Computed values

Q: What does r2SCAN+D3(BJ) give for SrTl2O2 (space group R-3m)?
A: The arithmetic mean of the Voigt and Reuss shear moduli is 19.90 GPa, the Hill Young's modulus E$_H$ is 51.09 GPa, the C$_{11}$ is 90.00 GPa, the C$_{12}$ is 39.10 GPa, the C$_{13}$ is 21.49 GPa and the C$_{33}$ is 42.71 GPa.

Q: What does r2SCAN meta-GGA give for a neutral gallium monovacancy in Al$_2$Ga$_2$Yb (space group #139) (25-atom cell) (remark: doubtful)?
A: The near-Fermi-level density of states (DOS, window half-width ≈ 0.4 eV) is 1.535 states/eV per atom.